DFT (r2SCAN) run on AlN(0001) surface with F at three-quarter coverage with respect to the top Al layer, recoil ejection of AlF from the surface, kick along the outward normal to the group AlF as a whole with ligands that it shared with its neighbours, which has 3 Al-N, 1 Al-F and 1 F-Al bonds to the surface and whose Al lies 1.69 Å below the highest atom, 1.00 nm² cell at 0 K finished: mean length of its Al-N bonds to the surface (before the kick) = 1.92 Å, length of its Al-F bond to the surface (before the kick) = 2.12 Å, length of its F-Al bond to the surface (before the kick) = 1.85 Å, Al-F bond length within the group (before the kick) = 2.12 Å, total Bader charge of the group (before the kick) = 1.54 e, Bader charge of the kicked Al (before the kick) = 2.44 e